Formula	Space group	System	Method	Remark	Result
orthorhombic Mo1 N1	Pnma, no. 62	dissolved Au, element-rich limits at μi = μi(pure element) or where a vacancy formation energy reaches zero, other compounds neglected	RPBE on r2SCAN geometries	not checked against measurements; the perfect host can distort, which makes this less sure; this route is in doubt	equilibrium interstitial diffusion activation energy Q in the Mo-rich limit, measured from its lowest-energy site 7.16 eV; equilibrium interstitial diffusion activation energy Q in the N-rich limit, measured from its lowest-energy site 7.59 eV
heavily Cd-doped Si3Ge (P-4m2) with 6.25% substitution on the Ge sublattice (7.5×10²⁰ cm⁻³)	-	neutral dopants periodically arranged in the ordered alloy, cell fixed to the undoped r2SCAN one, site point group -42m	r²SCAN	not checked against measurements	average bond length around Cd 2.516 Å; distance of Cd from the ideal lattice position 0.00 Å; mean bond distance between the atom to be replaced and its first neighbours in the perfect host crystal 2.396 Å